Task: estimate the LAK on r2SCAN geometries result for an O vacancy holding one H (charge 0; as H on metal; the missing O was bonded to 1 In and 2 Ga; nearest metals Ga at 2.0 Å, Ga at 2.3 Å, In at 2.4 Å, In at 2.7 Å and In at 3.5 Å) in In-Ga-O in the amorphous phase (In:Ga at. ratio 1:1) (remark: not checked against measurements; a learned potential made the glass; this form is never the stable one in HSE06).
Answer: standard deviation of the whole ESR pattern from In, Ga and H hyperfine splittings 281.0 mT, standard deviation of the whole ESR pattern from In, Ga and H hyperfine splittings (without the nucleus that adds most) 28.1 mT and participation ratio of the spin (as a share of a cell of about 180 atoms) 0.043

Task: estimate the LAK on r2SCAN geometries result for an O vacancy holding one H (charge 0; with one electron trapped on metals) in amorphous InGaZnO4 generated with a cooling rate of 270 K/ps (remark: not checked against measurements; a learned potential made the glass; such forms are almost never the stable ones; some sites may ionize in a larger cell; some sites aren't minima in HSE06; some sites have a separate and much higher structure than the next lower charge's).
Answer: standard deviation of the whole ESR pattern from In, Ga and H hyperfine splittings (mean over 21 sites) 446.4 mT, standard deviation of the whole ESR pattern from In, Ga and H hyperfine splittings (lowest of 21 sites) 74.3 mT, standard deviation of the whole ESR pattern from In, Ga and H hyperfine splittings (highest of 21 sites) 757.4 mT and scatter (1σ) of the standard deviation of the whole ESR pattern from In, Ga and H hyperfine splittings (over 21 sites) 232.3 mT

Task: estimate the LAK on r2SCAN geometries result for an O vacancy holding one H (charge 0; with one electron trapped on metals) in non-crystalline In–Ga–Zn oxide with [In]:[Ga]:[Zn] = 5:1:3 (remark: not checked against measurements; a learned potential made the glass; such forms are almost never the stable ones; most sites may ionize in a larger cell; some sites aren't minima in HSE06; some sites ionize in HSE06).
Answer: standard deviation of the whole ESR pattern from In, Ga and H hyperfine splittings (mean over 5 sites) 300.2 mT, standard deviation of the whole ESR pattern from In, Ga and H hyperfine splittings (lowest of 5 sites) 62.5 mT, standard deviation of the whole ESR pattern from In, Ga and H hyperfine splittings (highest of 5 sites) 575.4 mT and scatter (1σ) of the standard deviation of the whole ESR pattern from In, Ga and H hyperfine splittings (over 5 sites) 191.3 mT

Task: estimate the LAK on r2SCAN geometries result for an O vacancy with one H 2.5 Å away (charge 0; as H on metal; the missing O was bonded to 3 Ga; the metals nearest to the vacant site are Ga at 1.8 Å, Ga at 1.8 Å, Ga at 2.5 Å, Ga at 3.1 Å and Ga at 3.4 Å) in am-Ga2O3 (remark: not checked against measurements; a learned potential made the glass; this form is never the stable one in HSE06).
Answer: standard deviation of the whole ESR pattern from In, Ga and H hyperfine splittings 110.0 mT, standard deviation of the whole ESR pattern from In, Ga and H hyperfine splittings (without the nucleus that adds most) 14.7 mT and participation ratio of the spin (as a share of a cell of about 180 atoms) 0.034

Q: What does HSE06 on r2SCAN geometries give for an O vacancy with one H 2.3 Å away (charge 0; as H on metal; the missing O was bonded to 1 In and 2 Ga; the metals nearest to the vacant site are Ga at 1.7 Å, Ga at 2.0 Å, In at 2.2 Å, Zn at 3.1 Å and Ga at 3.2 Å) in non-crystalline In–Ga–Zn oxide with [In]:[Ga]:[Zn] = 1:4:1 (remark: not checked against measurements; a learned potential made the glass; this form is never the stable one in HSE06)?
A: The standard deviation of the whole ESR pattern from In, Ga and H hyperfine splittings is 122.8 mT, the standard deviation of the whole ESR pattern from In, Ga and H hyperfine splittings (without the nucleus that adds most) is 22.7 mT and the participation ratio of the spin (as a share of a cell of about 170 atoms) is 0.024.

Task: estimate the DFT-r2SCAN result for an O vacancy holding one H (charge 0; as H on metal; the missing O was bonded to 2 In and 2 Zn; nearest metals Zn at 1.9 Å, In at 2.0 Å, In at 2.0 Å, Zn at 2.3 Å and Zn at 3.1 Å) in non-crystalline In–Ga–Zn oxide with [In]:[Ga]:[Zn] = 5:1:6 (remark: not checked against measurements; a learned potential made the glass; it may ionize in a larger cell; this form is never the stable one in HSE06).
Answer: standard deviation of the whole ESR pattern from In, Ga and H hyperfine splittings 254.0 mT, standard deviation of the whole ESR pattern from In, Ga and H hyperfine splittings (without the nucleus that adds most) 36.6 mT and participation ratio of the spin (as a share of a cell of about 160 atoms) 0.068

Q: What does HSE06 on r2SCAN geometries give for an O vacancy holding one H (charge 0; as H on metal; the missing O was bonded to 1 Ga and 3 Zn; nearest metals Zn at 1.8 Å, Ga at 1.9 Å, Zn at 1.9 Å, Zn at 2.0 Å and Zn at 3.7 Å) in Ga-Zn-O in the amorphous phase (Ga:Zn at. ratio 1:1) (remark: not checked against measurements; a learned potential made the glass; it may ionize in a larger cell; this form is never the stable one in HSE06)?
A: The standard deviation of the whole ESR pattern from In, Ga and H hyperfine splittings is 3.9 mT, the standard deviation of the whole ESR pattern from In, Ga and H hyperfine splittings (without the nucleus that adds most) is 2.7 mT and the participation ratio of the spin (as a share of a cell of about 160 atoms) is 0.040.

Task: estimate the HSE06 on r2SCAN geometries result for an O vacancy holding one H (charge 0; as H on metal; the missing O was bonded to 1 In and 2 Zn; nearest metals Zn at 1.6 Å, In at 2.1 Å, In at 2.5 Å, Ga at 3.0 Å and Zn at 3.0 Å) in non-crystalline In–Ga–Zn oxide with [In]:[Ga]:[Zn] = 1:1:4 (remark: not checked against measurements; a learned potential made the glass; this form is never the stable one in HSE06).
Answer: standard deviation of the whole ESR pattern from In, Ga and H hyperfine splittings 748.6 mT, standard deviation of the whole ESR pattern from In, Ga and H hyperfine splittings (without the nucleus that adds most) 2.8 mT and participation ratio of the spin (as a share of a cell of about 160 atoms) 0.023